Simulation summary

Crystal  System  Theory  Remark  ΔEB(Ga 1s, initial state) with respect to the pristine-film Ga average [eV]  Initial-state Ga 1s core-level shift (CLS) from the same atom's binding energy in the pristine structure [eV]
glassy InGaZnO4  Ga atom (bonded to 4 O; 3.81 Å from the defect) at interstitial H (charge +1; as a hydroxyl; nearest metals Ga at 2.4 Å, Ga at 2.7 Å, Zn at 2.7 Å, Ga at 2.8 Å and Ga at 3.2 Å)  r2SCAN meta-GGA  not checked against measurements; a learned potential made the glass; includes a lasting rearrangement of the glass; without the cell's charged background, about 0.2 eV higher per unit of positive charge; with the core hole its sign may differ  0.30  -0.13